DFT results

Task: estimate the r²SCAN result for the Ir2BeSi (100) surface [Fm-3m].
Answer: work function 4.66 eV

Task: estimate the r²SCAN result for the SrRhSi2 (10-1) surface [P2_1/m].
Answer: work function 2.51 eV

Task: estimate the r²SCAN result for the (103) surface of La3IrSn [Pnma].
Answer: work function 2.56 eV

Q: What does r²SCAN give for the (21-30) surface of Ti2Mn3Si [P63/mmc]?
A: The work function is 3.77 eV.

Q: What does r²SCAN give for the (011) surface of MgAg6Zn6 [Immm]?
A: The work function is 4.19 eV.

Q: What does r²SCAN give for the ZrTaAs (001) surface [I4/mmm]?
A: The work function is 2.88 eV.

Task: estimate the GGA-PBEsol result for the (210) surface of TaMn [Pm-3m] (no spin).
Answer: work function 4.24 eV

Task: estimate the r²SCAN result for the RhGaGe (100) surface [P2_1/m].
Answer: work function 4.58 eV

Task: estimate the r²SCAN result for the Mg3Ni2Ga (111) surface [Fd-3m] (spin polarisation off).
Answer: work function 3.13 eV

Task: estimate the GGA-PBEsol result for the Zr7In3N2 (010) surface [Cmmm].
Answer: work function 3.82 eV

Task: estimate the r²SCAN result for the TiW3 (114) surface [Immm].
Answer: work function 4.29 eV

Task: estimate the r²SCAN result for the Sc4Pd3In (211) surface [Im-3m].
Answer: work function 3.54 eV

Q: What does r2SCAN+rVV10 give for the CaZn2Si2 (111) surface [C2/m]?
A: The work function is 4.14 eV.

Task: estimate the r²SCAN result for the Sc3ReO (10-2) surface [C2/m].
Answer: work function 3.07 eV

Q: What does r²SCAN give for the η-manganese(II) nitride (112) surface?
A: The work function is 3.85 eV.

Q: What does r²SCAN give for the FeB-type YCu (210) surface [Pnma]?
A: The work function is 3.40 eV.